DFT results

1. Si(111) surface with each topmost Si atom bonded to one H atom, etch step (*Si)GeHF2 + HCl(g) → *SiH + GeHClF2(g) (HCl breaking the last Ge-Si back bond), supercell cross-section 1.15 nm²: transition-state theory on RPBE//r²SCAN+rVV10 (remark: r2SCAN+rVV10 missed its lab check on barriers) common logarithm of the rate in s⁻¹ per empty site for crossing the barrier from the gas at 1 Torr and 25 °C -29.5, common logarithm of the rate in s⁻¹ per empty site for crossing the barrier from the gas at 1 Torr and 250 °C -15.8, common logarithm of the rate in s⁻¹ per empty site for crossing the barrier from the gas at 1 Torr and 600 °C -8.3
2. α-cristobalite SiO2(101) with 4.9 single silanols per nm², etch step (*O)2TiF2 + HF(g) → (*O)TiF3 + *OH (HF breaking the Ti-O back bond; once the site has reacted with 1 HF; Ti in place of the reacting Si atom; the site also has a dative bond to *OH), 1.63 nm² cell: transition-state theory on HSE06-D3(BJ)//r²SCAN+rVV10 (remark: r2SCAN+rVV10 missed its lab check on barriers) common logarithm of the rate in s⁻¹ per empty site for crossing the barrier from the gas at 1 Torr and 250 °C 2.7, common logarithm of the rate in s⁻¹ per empty site for crossing the barrier from the gas at 1 Torr and 600 °C 2.6, log10 of the rate constant in s⁻¹ for reaction from the adsorbed state at 25 °C 2.7, log10 of the rate constant in s⁻¹ for reaction from the adsorbed state at 250 °C 7.0, log10 of the rate constant in s⁻¹ for reaction from the adsorbed state at 600 °C 9.2